Calculated properties

We ran r²SCAN+rVV10 on the removal of one surface atom as TiO2(g) on initially bare TiN(100), after adsorbing 16.8 O per nm² (0.71 nm² cell) (remark: not checked against measurements; a rebuilt layer, which a real surface needn't reach; an upper bound; the slab may be too thin) and found that its energy of removal at the most favourable site found, using surface ligands where any are needed is 6.57 eV.